{"compound": "SrGeO3", "space_group": "Cmcm", "method": "HSE06 hybrid DFT", "magnetic moment per atom [μB per atom]": 0.00}
{"compound": "HfCo₃", "space_group": "Pm3̄m, No. 221", "method": "r2SCAN meta-GGA", "magnetic moment per atom [μB per atom]": 0.70, "experiment": "HfCo3 (C15, Fd-3m): saturation moment per atom 0.09 μB"}
{"compound": "CePd₂In", "space_group": "P6₃/mmc, No. 194", "method": "GGA-PBE", "magnetic moment per atom [μB per atom]": 0.18}
{"compound": "Sc₃Nb₂Ni₁₅", "space_group": "R3̄m, No. 166", "method": "GGA-PBE", "magnetic moment per atom [μB per atom]": 0.00}
{"compound": "Mn₄Si", "space_group": "R3̄m, No. 166", "method": "r2SCAN meta-GGA", "magnetic moment per atom [μB per atom]": 0.00}
{"compound": "SbPCl₁₀", "space_group": "P4/n, No. 85", "method": "r²SCAN+D4", "magnetic moment per atom [μB per atom]": 0.00}
{"compound": "Li₂Fe₅S₈", "space_group": "P2, No. 3", "method": "r2SCAN meta-GGA", "magnetic moment per atom [μB per atom]": 0.00}
{"compound": "Na₃O(NO₂)", "space_group": "Amm2, No. 38", "method": "GGA-PBE", "magnetic moment per atom [μB per atom]": 0.00}
{"compound": "Li₅Co₃O₈", "space_group": "C2/m, No. 12", "method": "r²SCAN+U", "magnetic moment per atom [μB per atom]": 0.00}
{"compound": "NaAg(CN)₂", "space_group": "C2/m, No. 12", "method": "r2SCAN meta-GGA", "magnetic moment per atom [μB per atom]": 0.00}
{"compound": "Ba₂SnCl₆", "space_group": "P31m, No. 157", "method": "r²SCAN+rVV10", "magnetic moment per atom [μB per atom]": 0.00}
{"compound": "YMnB₄", "space_group": "Pbam, No. 55", "method": "r2SCAN meta-GGA", "magnetic moment per atom [μB per atom]": 0.00}
{"compound": "lead dioxide", "space_group": "Pnma, No. 62", "method": "r²SCAN+rVV10", "magnetic moment per atom [μB per atom]": 0.00}
{"compound": "NaHP₂O₆", "space_group": "Cc, No. 9", "method": "r2SCAN meta-GGA", "magnetic moment per atom [μB per atom]": 0.00}
{"compound": "PtAu", "space_group": "P4/mmm, No. 123", "method": "r2SCAN meta-GGA", "magnetic moment per atom [μB per atom]": 0.00}
{"compound": "NiRuTaTe2", "space_group": "P1", "method": "r²SCAN+rVV10", "magnetic moment per atom [μB per atom]": 0.00}
{"compound": "BaMg3Se4", "space_group": "P63/mmc", "method": "GGA-PBE", "magnetic moment per atom [μB per atom]": 0.00}
{"compound": "RbWF₇", "space_group": "R3, No. 146", "method": "r2SCAN meta-GGA", "magnetic moment per atom [μB per atom]": 0.00}
{"compound": "sodium dihydrogen phosphide", "space_group": "P2₁/m, No. 11", "method": "r2SCAN meta-GGA", "magnetic moment per atom [μB per atom]": 0.00}
{"compound": "CaEu3Ni4", "space_group": "Pmm2", "method": "r2SCAN meta-GGA", "magnetic moment per atom [μB per atom]": 2.60}
{"compound": "Cu₃PdTe₂I₃", "space_group": "P3m1, No. 156", "method": "r²SCAN+rVV10", "magnetic moment per atom [μB per atom]": 0.00}
{"compound": "PmHO", "space_group": "R-3m", "method": "r2SCAN meta-GGA", "remark": "4f moments left out", "magnetic moment per atom [μB per atom]": 0.00}
{"compound": "TlCr₄VS₈", "space_group": "Cm, No. 8", "method": "r2SCAN meta-GGA", "magnetic moment per atom [μB per atom]": 0.14}
{"compound": "P₂BrCl₇", "space_group": "P2₁, No. 4", "method": "r²SCAN+rVV10", "magnetic moment per atom [μB per atom]": 0.00}